Calculated properties

At the r2SCAN+rVV10 level, RbAs<sub>4</sub>O<sub>6</sub>I (P6/mmm) shows a calculated VBM–CBM gap of 3.00 eV.
According to VASP (RPBE), Pt3Sn/Re(0001) at −1% strain, 200 °C has a lowest exchange energy E<sub>ex</sub> with the second layer of 1.05 eV, a M–CO stretching frequency of atop CO of 421 1/cm, a ν(C–O) of atop CO of 2060 1/cm, a desorption temp. of 147 K and a fractional surface coverage (θ) of CO of 0.00 ML.
At the VASP (PBEsol) level, GaSb:Be (35% AlSb, [Be] = 10^18.5 cm⁻³, growth temperature 520 °C, anion share 0.5) (remark: in holes, at the solubility limit) shows a log₁₀(doping limit/cm⁻³) of 19.94.
At the r2SCAN level, BaIrP (P4/nmm) shows a volume of 26.9 Å3/atom.